DFT results

Formula & Case & Method & Remark & Initial-state O 1s binding-energy shift (relative to its element's mean in the defect-free film) [eV] & Initial-state O 1s binding-energy shift (relative to the same atom without the defect) [eV] \\
\hline
a-InGaZnO (In:Ga:Zn = 2:3:1) & O atom (bonded to 3 In; 3.19 Å from the defect) at an O vacancy holding one H (charge +1; as H on metal; the missing O was bonded to 2 In and 2 Ga; nearest metals Ga at 1.9 Å, Ga at 2.4 Å, In at 2.4 Å, In at 2.8 Å and In at 3.4 Å) & r2SCAN & not checked against measurements; a learned potential made the glass; without the cell's charged background, about 0.2 eV higher per unit of positive charge; with the core hole its sign may differ & -0.35 & 0.05 \\